CaIn2SiGe (C2/m) | rev-vdW-DF2 (remark: doubtful: it includes the strain energy of another functional's geometry) | energy of mixing from CaIn2Ge2 and CaIn2Si2 in the P-3m1 structure 1.034 meV/atom